Computed values

| Compound | Case | Method | Remark | ⁷¹Ga quadrupolar coupling constant C_Q [MHz] |
|---|---|---|---|---|
| amorphous InGaZnO4 (cooled at 270 K/ps) | Ga atom (bonded to 4 O at 1.78 to 1.94 Å), defect-free, quenched sample 3 | LAK on r²SCAN geometries | such values missed their lab check; a learned potential made the glass | -25.0 |